Computed values

crystal, space group, system, theory, remark, result
TaV2, Cmcm, -, r2SCAN+SOC, -, density of states within about 0.2 eV of the Fermi level 1.523 states/eV per atom
Ga₆Cu₂YLa, "Amm2, no. 38", -, DFT-HSE06, -, density of states within about 0.2 eV of the Fermi level 0.220 states/eV per atom
Zr₃Y, "P4/mmm, no. 123", -, AM05, -, density of states within about 0.2 eV of the Fermi level 1.532 states/eV per atom; mean Fermi velocity 2.686 10⁵ m/s
SnPt₈, "I4/mmm, no. 139", -, DFT-PBEsol, -, density of states within about 0.2 eV of the Fermi level 0.984 states/eV per atom; shear modulus (Hill average) 64.79 GPa; Young's modulus (Hill average) 179.6 GPa; elastic constant C11 371.8 GPa; elastic constant C12 188.6 GPa; elastic constant C13 230.8 GPa
AlGa₂BSb₄, "R3m, no. 160", -, DFT-HSE06, -, density of states within about 0.2 eV of the Fermi level 0.019 states/eV per atom
ReNiPdSe6, P312, on the lattice of MnNiPdSe6, rVV10, -, density of states within about 0.2 eV of the Fermi level 0.838 states/eV per atom
Al₇Ag, "P2/m, no. 10", -, DFT (LDA), -, density of states within about 0.2 eV of the Fermi level 0.383 states/eV per atom
NiCo₃Rh₂Ti₂, "Fmmm, no. 69", "+2.4% uniaxial strain along [001], other dimensions held", HISS, -, "density of states within about 0.2 eV of the Fermi level 0.253 states/eV per atom; energy relative to the unstrained cell 7.764 meV/atom; uniaxial stress, positive in tension 8.493 GPa"
Pb₃Mg₂, "R3̄m, no. 166", +1.2% shear strain between [0001] and [11-20], DFT (LDA), -, density of states within about 0.2 eV of the Fermi level 0.473 states/eV per atom; energy relative to the unstrained cell -0.279 meV/atom; shear stress -0.077 GPa
ReZrS₂Te₂, "P3m1, no. 156", -, DFT (LDA), -, density of states within about 0.2 eV of the Fermi level 0.736 states/eV per atom
WScSr₂S₃O₃, "Cm, no. 8", -, r2SCAN+D3(BJ)-ATM, "doubtful: a missing or small moment may come from starting with too little spin, or none", density of states within about 0.2 eV of the Fermi level 0.253 states/eV per atom
PbCoFeCr, "F4̄3m, no. 216", on the lattice of CrFeCoGe, MGGAC, -, density of states within about 0.2 eV of the Fermi level 0.465 states/eV per atom; mean Fermi velocity 2.808 10⁵ m/s; spin polarisation near the Fermi level 68.72 %; largest spin moment on one atom 2.268 μB